{"compound": "calcium triphosphide", "space_group": "P1̄", "method": "HSE06", "computed band gap [eV]": 0.30}
{"compound": "Cs6GaBi3", "space_group": "P21/m", "method": "r²SCAN+rVV10", "ρ [g/cc]": 5.46, "E_hull (compound itself excluded from the hull) [meV/atom]": -41, "cohesive energy [eV atom⁻¹]": 2.09}
{"compound": "LiYF4", "space_group": "I41/a", "system": "temperature: 1200", "method": "PET-MAD", "linear thermal expansivity α averaged over 300–1200 K in MD with a foundation potential [ppm/K]": 21.4, "difference between the highest and lowest axial thermal expansion coefficients over 300–1200 K from molecular dynamics with a universal machine-learning potential [ppm/K]": 7.8}
{"compound": "TaRhSn", "space_group": "F-43m", "method": "r2SCAN", "bulk modulus (K) [GPa]": 181, "shear modulus μ [GPa]": 76, "E-modulus [GPa]": 201}
{"compound": "ReO(PO₄)", "space_group": "P1̄", "method": "r2SCAN", "maximum local magnetic moment [Bohr magnetons]": 0.85, "J_s [T]": 0.00, "lowest energy among non-FM spin configurations, referenced to FM [meV per magnetic atom]": -44}
{"compound": "Rb3(SeO4)2", "space_group": "C2/m", "method": "r2SCAN", "ρ [g/cc]": 3.84, "E_hull (compound itself excluded from the hull) [meV/atom]": 76, "cohesive energy [eV atom⁻¹]": 3.58}
{"compound": "TlVCl3", "space_group": "Pnma", "method": "r²SCAN+rVV10", "volume per atom [Å3/atom]": 24.1}
{"compound": "lithium orthoniobate", "space_group": "P3̄m1", "method": "PBEsol", "computed band gap [eV]": 5.00}
{"compound": "15R-zinc sulfide", "space_group": "R3m", "method": "r2SCAN", "magnetic moment per atom [Bohr magnetons per atom]": 0.00}
{"compound": "Y₃Pd₄Ge₄", "space_group": "Immm", "method": "r2SCAN", "ρ [g/cc]": 7.95, "E_hull (compound itself excluded from the hull) [meV/atom]": -2, "cohesive energy [eV atom⁻¹]": 4.98, "total density of states (TDOS) at E_F [per eV per atom]": 0.56}
{"compound": "MnIr₃C", "space_group": "R3m", "method": "PBE", "volume per atom [Å3/atom]": 12.9}
{"compound": "beta-silver metavanadate", "space_group": "Cm", "observed": "AgVO3 (orthorhombic): density 5200 kg/m³", "method": "r2SCAN", "ρ [g/cc]": 5.51, "cohesive energy [eV atom⁻¹]": 5.07}